The (310) face of La2O2(SeO4) (C2/c) (against: GaN) was studied in band alignment (HSE06, as a correction to r2SCAN), where its conduction-band discontinuity ΔEC with respect to GaN (HSE06 hybrid functional) equals 1.11 eV, its HSE06 valence band offset (hole barrier) from GaN equals 1.16 eV and its limiting energy barrier from GaN at the lowest-energy facet with the HSE06 hybrid functional equals 1.11 eV.
The (0001) face of gallium aluminum oxide GaAlO3 (R32) was studied in band alignment (HSE06, as a correction to r2SCAN) (remark: from the mean of two faces 0.3 eV apart), where its conduction-band discontinuity ΔEC with respect to GaN (HSE06 hybrid functional) equals 1.74 eV, its HSE06 valence band offset (hole barrier) from GaN equals 1.12 eV and its limiting energy barrier from GaN at the lowest-energy facet with the HSE06 hybrid functional equals 1.12 eV.
Sr2ZrSnSi2O10(100) (P2_1/c) was studied in band alignment (HSE06, as a correction to r2SCAN), where its conduction-band discontinuity ΔEC with respect to GaN (HSE06 hybrid functional) equals 1.60 eV, its HSE06 valence band offset (hole barrier) from GaN equals 1.15 eV and its limiting energy barrier from GaN at the lowest-energy facet with the HSE06 hybrid functional equals 1.15 eV.
Within band alignment (HSE06, as a correction to r2SCAN), lanthanum arsenate(100) (I4_1/amd) is found to have a conduction-band discontinuity ΔEC with respect to GaN (HSE06 hybrid functional) of 0.71 eV, a HSE06 valence band offset (hole barrier) from GaN of 2.25 eV and a limiting energy barrier from GaN at the lowest-energy facet with the HSE06 hybrid functional of 0.71 eV.